Computed values

We ran RPBE//rev-vdW-DF2 on the elementary step NH$_3$* + I* → NH$_2$* + HI* on Al/Ir-terminated IrAl(110) (remark: not checked against measurements) and found that its energy change of the surface reaction, each species adsorbed on its own is 1.67 eV.

We ran r2SCAN+rVV10//rev-vdW-DF2 on CH$_2$NH$_2$* → CHNH$_2$* + H* on the Si-terminated C54-TiSi$_2$(111) surface (remark: not checked against measurements) and found that its energy change of the surface reaction, each species adsorbed on its own is 0.31 eV.

We ran RPBE//rev-vdW-DF2 on CH$_3$C(CH$_3$)O* dissociation to CH$_3$CCH$_3$* + O* at the (110) surface of tungsten (remark: not checked against measurements) and found that its energy change of the surface reaction, each species adsorbed on its own is -1.09 eV.

When the reaction Ru(dmbd)(CO)2* → Ru(CO)2* + dmbd* on Ru(10-15) (dmbd: 2,3-dimethylbutadiene) is calculated with rev-vdW-DF2 (remark: this method puts whole depositions too far uphill; a bond is so stretched that an adsorbate may be little more than its pieces), the energy change of the surface reaction, each species adsorbed on its own is -0.16 eV.

When H$_2$* → 2 H* on Cl-precovered Rh(111) (4.0 Cl/nm²) (1.01 nm² cell) is calculated with r2SCAN+rVV10//rev-vdW-DF2 (remark: not checked against measurements; the slab's lower magnetic state isn't used), the energy change of the surface reaction, each species adsorbed on its own is -0.36 eV.

When the reaction F* + RuO4 → RuO4F* (bound by one of its O in the place of that F) on amorphous Si3N4 with 4.3 F and 4.3 NH per nm² (1.16 nm² cell) is calculated with HSE06-D3(BJ)//r2SCAN+rVV10 (remark: not checked against measurements; its edge-sharing tetrahedra may be unusually reactive; one patch of a glass that a learned potential made; the slab has a lower form), the reaction energy from the separated reactants to the adsorbed products is 1.06 eV.

We ran rev-vdW-DF2 on the reaction Hdmap* → dmap* + H* on Al/Ni-terminated NiAl(110) (Hdmap: 1-dimethylamino-2-propanol, dmap: 1-dimethylamino-2-propoxide) (remark: not checked against measurements) and found that its energy change of the surface reaction, each species adsorbed on its own is -0.75 eV.

We ran RPBE//rev-vdW-DF2 on dissociation of adsorbed CH3C(CH2)NC(CH3)NCCH3 into adsorbed CH3CNC(CH3)NC(CH2)CH2 and an adsorbed H atom on Ni-terminated δ-Ni2Si(100) (axes b < a < c) (remark: not checked against measurements) and found that its energy change of the surface reaction, each species adsorbed on its own is 0.45 eV.

When the reaction NH* + O* → OH* + N* on Mo/Si-terminated tetragonal MoSi2(110) is calculated with rev-vdW-DF2 (remark: not checked against measurements), the energy change of the surface reaction, each species adsorbed on its own is 0.53 eV.

We ran optB88-vdW//rev-vdW-DF2 on the surface reaction MoF(ads) + H(ads) → Mo(ads) + HF(ads) on Mo(321) (remark: this method puts whole depositions too far uphill) and found that its energy change of the surface reaction, each species adsorbed on its own is 1.99 eV.

We ran ωB97M-V//r2SCAN+rVV10 on the reaction OH* + MeSH → SMe* + H2O (MeSH = methanethiol) on amorphous Al2O3 with 7.2 OH per nm² (1.11 nm² cell) (remark: not checked against measurements; one patch of a glass that a learned potential made; the product isn't quite the equation's; the slab has a lower form) and found that its overall reaction energy, separated reactants to separated products is 0.14 eV.

When the surface reaction CH$_3$C(O)CHC(O)CHO(ads) + O(ads) → CH$_3$C(O)CHC(O)CO(ads) + OH(ads) on Cu(111) is calculated with r2SCAN+rVV10//rev-vdW-DF2 (remark: not checked against measurements), the energy change of the surface reaction, each species adsorbed on its own is 0.04 eV.